## C interstitial near the interface of SiO2 on the (0001) and (000-1) faces of 4H-SiC, model 3, 0.6 Å into the amorphous SiO2 from interface 2, the C face, (000-1), of 4H-SiC against SiO2, bonded to 1 C + 1 O at charge +2, bonded to 1 C + 1 H + 2 Si at charge -2
HSE06 results
remark: one site in one model; includes a wider rearrangement of the stack; the defect moves or rebonds away from this site; not converged with the cell's size; this method missed its lab check; includes rebonding
vertical transition level for charge +2 to +1 above the VBM of 4H-SiC: 3.05 eV
reorganisation energy released in charge state +1 after vertical charge transition from +2: 2.77 eV
mass-weighted distortion ΔQ (+2/+1): 15.0 amu^½ Å